Formula	Space group	Case	Method	Remark	net magnetic moment μ [Bohr magnetons per atom]
La<sub>2</sub>CrMoO<sub>8</sub>	No. 5	+1% axial strain in the [001] direction	r²SCAN	-	0.17
VPd<sub>2</sub>Al	No. 225	-	r²SCAN+SOC	not the ground state	0.59